DFT results

Crystal; Symmetry; Theory; Remark; Direct absorption onset at α = 1 μm⁻¹ [eV]; Calculated optical absorption onset relative to E_g [eV]; Direct absorption onset at α = 10 μm⁻¹ [eV]; Direct absorption coefficient at 589 nm [per μm]; Maximum theoretical PV efficiency for a 0.5-micrometer-thick absorber (direct absorption only) [%]
trigonal F6 Hg3 S2 Zr1; P-3m1; r2SCAN shifted to the HSE06 gap; -; 5.13; 0.28; 5.53; 0.00; 0.0
monoclinic MnVO4·H2O; C2/c; r2SCAN+U shifted to the HSE06 gap; -; 3.42; 0.32; 4.26; 0.00; 1.7
monoclinic Mo2 Nd1 O9 Sb1; C2/c; r2SCAN shifted to the HSE06 gap; 4f levels left out; 4.38; 0.10; 4.62; 0.00; 0.0
orthorhombic VOF (vanadium(III) oxyfluoride); Pnma; r2SCAN+U shifted to the HSE06 gap; -; 3.22; 0.16; 3.89; 0.00; 2.5
(NH4)2C2O4·H2O; P21212; r2SCAN+rVV10 shifted to the HSE06 gap; -; 5.70; 0.62; 6.57; 0.00; 0.0
monoclinic C40H26Br2; C2; r2SCAN+rVV10 shifted to the HSE06 gap; -; 3.17; 0.12; 3.17; 0.00; 2.4
rhombohedral magnesium nickel fluoride (MgNi3F8); R-3m; r2SCAN+U+rVV10 shifted to the HSE06 gap; -; 6.33; 0.26; 7.79; 0.00; 0.0
monoclinic Pa2O5 (protactinium pentoxide); C2/c; r2SCAN shifted to the HSE06 gap; -; 5.42; 0.87; 5.59; 0.00; 0.0
monoclinic C8H20F4O4Te; P2_1; r2SCAN+rVV10 shifted to the HSE06 gap; -; 5.88; 0.01; 5.94; 0.00; 0.0
triclinic C11H12Cl2N2OS2; P-1; r2SCAN+rVV10 shifted to the HSE06 gap; -; 3.96; 0.00; 4.06; 0.00; 0.0
monoclinic C5H13N3O5; P2_1; r2SCAN+rVV10 shifted to the HSE06 gap; -; 5.97; 0.43; 6.92; 0.00; 0.0
trigonal calcium lead vanadium chloride (CaPbVCl6); P-31c; r2SCAN+U+rVV10 shifted to the HSE06 gap; -; 3.68; 0.07; 4.05; 0.00; 0.6
C9H16N2O3; P-1; r2SCAN+rVV10 shifted to the HSE06 gap; -; 5.45; 0.11; 5.91; 0.00; 0.0
monoclinic Cd1 Fe1 O8 S2; C2/m; r2SCAN+U shifted to the HSE06 gap; -; 5.42; 1.68; 6.11; 0.00; 0.0
rhombohedral potassium silver lanthanum chloride (KAg2LaCl6); R3; r2SCAN+rVV10 shifted to the HSE06 gap; -; 4.36; 0.41; 5.18; 0.00; 0.0
monoclinic cesium terbium dysprosium sulfide (Cs3Tb2DyS6); C2/m; r2SCAN+rVV10 shifted to the HSE06 gap; 4f levels left out; 3.56; 0.57; 3.71; 0.00; 0.9
monoclinic C2H3AgN4; C2/c; r2SCAN+rVV10 shifted to the HSE06 gap; -; 5.17; 0.28; 5.59; 0.00; 0.0
tetragonal potassium strontium cerium fluoride (K2SrCeF8); I-4m2; r2SCAN shifted to the HSE06 gap; -; 4.86; 0.11; 4.99; 0.00; 0.0
K2SmMoO4(PO4); Ibca; r2SCAN shifted to the HSE06 gap; 4f levels left out; 5.79; 0.23; 6.04; 0.00; 0.0
triclinic Br3 H3 N1 Sc1; P-1; r2SCAN+rVV10 shifted to the HSE06 gap; -; 4.47; 0.17; 4.64; 0.00; 0.0
C4H9N7; P21/m; r2SCAN+rVV10 shifted to the HSE06 gap; -; 6.59; 0.13; 6.63; 0.00; 0.0
orthorhombic cesium barium plutonium oxide (CsBa2PuO5); Immm; r2SCAN shifted to the HSE06 gap; -; 3.51; 0.81; 5.19; 0.00; 2.0
monoclinic gallium titanium fluoride (Ga2TiF6); C2/m; r2SCAN+U+rVV10 shifted to the HSE06 gap; -; 3.23; 0.00; 3.34; 0.00; 2.5
monoclinic Cs3NaPt2(CN)8·3H2O; C2/c; r2SCAN+rVV10 shifted to the HSE06 gap; -; 3.17; 0.00; 3.21; 0.00; 3.0
triclinic Cu1 Dy2 O14 S2 Te2; P-1; r2SCAN shifted to the HSE06 gap; 4f levels left out; 4.68; 0.34; 6.54; 0.00; 0.0
orthorhombic C2H7N4NaO2; Pnma; r2SCAN+rVV10 shifted to the HSE06 gap; -; 6.36; 0.00; 6.43; 0.00; 0.0
rhombohedral rubidium lithium bismuth chloride (RbLi2BiCl6); R-3; r2SCAN shifted to the HSE06 gap + spin-orbit coupling; -; 3.89; 0.03; 3.89; 0.00; 0.1
LaNCl3; P-1; r2SCAN+rVV10 shifted to the HSE06 gap; -; 5.88; 0.15; 6.09; 0.00; 0.0
trigonal manganese tantalum oxide (Mn11Ta4O21); P-3c1; r2SCAN+U shifted to the HSE06 gap; -; 4.17; 0.39; 4.55; 0.00; 0.0
rhombohedral cesium zinc scandium bromide (CsZn2ScBr8); R-3; r2SCAN+rVV10 shifted to the HSE06 gap; -; 3.63; 0.07; 4.41; 0.00; 0.6
monoclinic ErI3 (erbium iodide); C2/m; r2SCAN+rVV10 shifted to the HSE06 gap; 4f levels left out; 4.04; 0.44; 4.22; 0.00; 0.1
Li2SeBr6; P-31m; r2SCAN+rVV10 shifted to the HSE06 gap; -; 3.00; 0.02; 3.02; 0.00; 4.6